compound & symmetry & system & functional & remark & specific surface energy [J/m²] \\
\hline
MgO2Pb (100) & P4/nmm & t_film = 8.0 Å & PBEsol+D3(BJ) & doubtful: it includes the strain energy of another functional's geometry & 1.38 \\